monoclinic Cu2ZnGeTe3S [No. 8]
functional: DFT-PBEsol
remark: without LO-TO splitting
top optical phonon: 304 cm-1

monoclinic ordered Sc0.5Ga0.5N [No. 10], +2.4% biaxial strain parallel to (100), zero out-of-plane strain
functional: DFT-PBEsol
remark: without LO-TO splitting
top optical phonon: 657 cm-1

tetragonal La2TiNbGe2 [No. 115], +1% isotropic strain within the (001) plane
functional: HISS
remark: without LO-TO splitting
top optical phonon: 262 cm-1

monoclinic Na2Ga2Se3Te [No. 5]
functional: DFT-HSE06
remark: without LO-TO splitting
top optical phonon: 249 cm-1

AgAlTe2 [Pmn21], -0.8% biaxial strain in the (100) plane
functional: DFT-PBEsol
remark: without LO-TO splitting
top optical phonon: 350 cm-1

tetragonal InGa2Zn [No. 123], constrained to the InGa2Sn lattice
functional: DFT-HSE06
remark: without LO-TO splitting
top optical phonon: 121 cm-1

SrCaAu2 [Fm-3m]
functional: DFT (LDA)
remark: without LO-TO splitting
top optical phonon: 177 cm-1

cubic PtAu [No. 221]
functional: BEEF-vdW
remark: without LO-TO splitting
top optical phonon: 141 cm-1

In3Ga5P2As6 [R3m], +1.2% shear strain between [1-100] and [0001]
functional: DFT-r2SCAN
remark: without LO-TO splitting
top optical phonon: 363 cm-1

orthorhombic ReIr5 [No. 65], +1.5% isotropic strain within the (001) plane
functional: DFT-PBEsol
remark: without LO-TO splitting
top optical phonon: 197 cm-1

cubic ScZrZn2 [No. 225]
functional: MACE-MPA-0 (machine-learned potential)
remark: without LO-TO splitting
top optical phonon: 208 cm-1

rhombohedral WV2S6 [No. 148]
functional: vdW-DF
remark: without LO-TO splitting
top optical phonon: 393 cm-1

rhombohedral In2SiO [No. 166]
functional: DFT-HSE06
remark: without LO-TO splitting
top optical phonon: 515 cm-1

BaMg2Cu2 [I4/mmm], -1.5% uniaxial strain along [001]
functional: PET-OMat-S (machine-learned potential)
remark: without LO-TO splitting
top optical phonon: 227 cm-1

ScAl2N3 [I-4m2]
functional: DFT-r2SCAN
remark: without LO-TO splitting
top optical phonon: 764 cm-1

trigonal Ti4CSb2N [No. 164]
functional: PET-OMAD-S (machine-learned potential)
remark: without LO-TO splitting
top optical phonon: 598 cm-1